DFT results

C adatom dangling bond above a second-layer C, backed by three Si, near the nitrided SiO2/4H-SiC interface on the polar faces, 0.5 Å into the amorphous SiO2 from interface 1, the Si face, (0001), of 4H-SiC against nitrided SiO2, total charge +1, reaction: C-H → bare C + H in a nearby bond by r²SCAN (remark: one path at one site in one model; a route with other bond changes is lower; the bonds that change differ from those named; an end point may not be fully relaxed; more than one step, with one saddle converged; the path dips below its end; the same calculation in HSE06 missed its lab check) -> E_a,rev 0.43 eV
F-terminated Si(100)-(2×1), one F per dimer atom, etch step (*Si)SiF3 + Br(g) → *Si• + SiBrF3(g) (Br• breaking the last Si-Si back bond; once the site has reacted with 2 F2), in-plane supercell area: 1.18 nm2 by rev-vdW-DF2//r2SCAN+rVV10 (remark: r2SCAN+rVV10 missed its lab check on barriers; a barrierless path may exist; its electronic state is in doubt; semilocal DFT tends to lower or remove radicals' barriers) -> reverse barrier from the adsorbed products 2.16 eV, overall barrier including desorption (largest rise from any state to a later one) 0.39 eV
Ru(10-10) with 1.1 F per nm² on its terrace, etch step *RuF3 + *F → RuF4(g) (the Ru is an adatom, and takes F from the terrace), 0.92 nm² cell by RPBE//r2SCAN+rVV10 (remark: not checked against measurements; a higher saddle may lie on the way; its electronic state is in doubt; r2SCAN+rVV10's magnetism here may be an artefact) -> reverse barrier from the adsorbed products 0.30 eV
O dangling bond (backed by one Ge) near the interface of GeO2 on Ge(110), 1.8 Å into the amorphous GeO2 from interface 1, total charge 0, reaction: O-H → bare O + H in a nearby bond by HISS (remark: one path at one site in one model; the atom ends bonded to another, not bare; not checked against measurements) -> E_a,rev 0.94 eV, energy of the final state relative to the initial state 2.40 eV
an N dangling bond (backed by two Si) near the interface of Si2N2O on Si(001), 3.2 Å into the amorphous Si2N2O from interface 2, total charge 0, reaction: N• + H2 → N-H + H by r2SCAN+rVV10 (remark: one path at one site in one model; only one step of a longer route, starting from an intermediate; not checked against measurements) -> E_a,rev 0.65 eV
near-interfacial V_O in an amorphous ZrO2/Al2O3 bilayer, both layers amorphous, 0.6 Å into the amorphous ZrO2 from interface 1, total charge 0, reaction: the O vacancy + H2 → 2 H on its cations by HSE (remark: one path at one site in one model; the H2 is bound to the site; an end point may not be fully relaxed; more than one step, with one saddle converged; not checked against measurements) -> E_a,rev 1.18 eV
β-Si3N4(0001) with surface group densities of 6.0 nm⁻² for OH and 6.0 nm⁻² for NH, etch step (*N)2(*NH)Si(OH) + HF(g) + NH3(g) → (*N)2(*NH)SiF + H2O(g) + NH3(g) (HF replacing OH, with NH3 as the proton's relay), lateral cell size: 1.50 nm² by r2SCAN+rVV10 (remark: this method missed its lab check on barriers; a higher saddle may lie on the way; a lower path may exist; the saddle covers only a later part of the step; the saddle covers only part of the step; the surface is metastable, as it has a lower form) -> reverse barrier from the adsorbed products 1.36 eV
GaN(0001) with 0.75 ML Cl (relative to top-layer Ga), etch step *GaCl2 + *N + HF(g) + H2O(g) → *GaCl2-F + *N-H + H2O(g), where F is shared with Ga (HF splitting its H-F bond over GaCl2 and N, with H2O as the proton's relay), in-plane supercell area: 1.05 nm2 by rev-vdW-DF2//r2SCAN+rVV10 (remark: not checked against measurements; a higher saddle may lie on the way; other bonds change too; the polar slab has an unscreened field; the product isn't quite the equation's; the saddle covers only a later part of the step; the saddle covers only part of the step) -> reverse barrier from the adsorbed products 1.30 eV